Calculated properties

With r²SCAN+rVV10, we obtain for orthorhombic ZrLiNSe [#59] a net magnetization of 0.00 Bohr magnetons per atom.
Calculations on hexagonal InCuTi₄C₂ [#187] with PBEsol yield a net magnetization of 0.00 Bohr magnetons per atom.
Calculations on monoclinic SnLi₂O₃ [#15] with HSE06 yield a net magnetization of 0.00 Bohr magnetons per atom.
With r²SCAN, we obtain for rhombohedral Li₅KSb₂ [#166] a net magnetization of 0.00 Bohr magnetons per atom.